First-principles data

compound & symmetry & system & method & lowest optical-branch frequency at the BZ center (negative for an imaginary mode) [1/cm] \\
\hline
cubic HgMnSi & F-43m, No. 216 & at the lattice parameters of AuMnSi & DFT-PBE & 195.2 \\